Simulation summary

According to PBEsol, CaPb2Te2Se in Immm has a formation energy per atom of -0.85 eV per atom.
At the r2SCAN+rVV10 level, MoNi14V in Imm2 (remark: doubtful: it includes the strain energy of another functional's geometry) shows a formation energy per atom of 0.01 eV per atom.
At the MS2 level, Fr2I3K in P-3m1 (ordering with P3m1 symmetry, 33% of pairs unlike) (remark: doubtful: it includes the strain energy of another functional's geometry) shows a formation energy per atom of -1.66 eV per atom.
At the PBEsol level, NiAuAgIn in F-43m shows a formation energy per atom of -0.04 eV per atom.
At the SevenNet-0 (machine-learned potential) level, Hg5S3Se2 in Cm shows a formation energy per atom of -0.16 eV per atom.
According to AM05, NaBiTi2O6 in C2/c has a formation energy per atom of -2.52 eV per atom.
At the PBEsol level, Al3Te4 in C2/m shows a formation energy per atom of -0.33 eV per atom.
At the PET-OMat-S (machine-learned potential) level, Al4Co2CuPt in R-3m shows a formation energy per atom of -0.57 eV per atom.